Computed values

BEEF-vdW run on La2AlTe (Cmcm, orthorhombic) finished: volume per atom = 32.5 Å^3/atom
rVV10 run on Ba2ZnO2Br2 (C2/m, monoclinic) finished: calculated minimum direct energy gap = 3.546 eV
optB86b-vdW run on Be4SO3 (Amm2, orthorhombic), +2% (001) biaxial strain finished: elastic strain energy = 6.658 meV/atom, mean in-plane stress (negative in compression) = 6.027 GPa
r²SCAN0 run on Sr5Se4Te (Immm, orthorhombic), uniaxially strained by +1.2% along [001] finished: calculated minimum direct energy gap = 3.851 eV
rVV10 run on TaMo3Se7Te (P3m1, trigonal) finished: second-order elastic constant C33 = 56.55 GPa, second-order elastic constant C44 = 12.45 GPa, ν (Hill average) = 0.255
r2SCAN run on SrAlInSnO6 (R3, rhombohedral), -1% (11-20) biaxial strain finished: volume per atom = 14.2 Å^3/atom
r²SCAN+SOC run on Hf3N (P6322) finished: volume per atom = 17.3 Å^3/atom
PBEsol run on Ag2PbSiS2Se2 (C2, monoclinic) finished: polycrystalline transverse sound velocity = 1.474 km/s, Debye temperature Θ_D from the average sound velocity = 174.3 K
r2SCAN run on Sr2Pt2Ga (C2/m, monoclinic) finished: DOS within ~0.4 eV of E_F = 0.418 states/eV per atom, highest Γ-point phonon frequency of the simulation cell = 205.8 cm⁻¹
LDA run on Ga4TeSeS2 (Cm, monoclinic) (remark: doubtful: it includes the strain energy of another functional's geometry) finished: alloy formation enthalpy from the C2/m parent compounds Ga2SeS and Ga2TeS = 8.376 meV/atom
PBEsol run on SrY2P (R-3m, rhombohedral) finished: DOS within ~0.2 eV of E_F = 1.023 states/eV per atom, average v_F = 2.352 10⁵ m/s, shear modulus (VRH average) = 15.29 GPa, Young's modulus (Voigt–Reuss–Hill average) = 39.63 GPa, second-order elastic constant C11 = 67.79 GPa, second-order elastic constant C12 = 12.76 GPa
CHGNet 0.3.0 (machine-learned potential) run on Cu3TaS2Te2 (Cmm2, orthorhombic), at 6 gigapascals (remark: doubtful: it relaxed to a cell whose proportions differ from the given one's by over 8%) finished: volume per atom = 20.0 Å^3/atom
HSE06 run on NbMo (Pm-3m, cubic) finished: calculated band gap = 0.00 eV
PBEsol run on Ca5MgS6 (C2/m, monoclinic) finished: bulk modulus K = 64 GPa
PBEsol run on Zr3TaCN3 (Amm2, orthorhombic) (remark: without LO-TO splitting) finished: highest-frequency Γ mode without LO–TO splitting = 639 cm⁻¹
LDA run on In4Sn4Bi3Sb (P-43m, cubic) (remark: doubtful: the cell and its end members may not have kept one structure) finished: alloy formation enthalpy from the F-43m parent compounds InSnBi and InSnSb = -0.381 meV/atom